Calculated properties

formula & space group & theory & ΔE$_{f}$ [eV per atom] \\
\hline
BaPdH$_{6}$ & R$\bar{3}$m, no. 166 & PET-MAD-S 1.6 (machine-learned potential) & -0.3 \\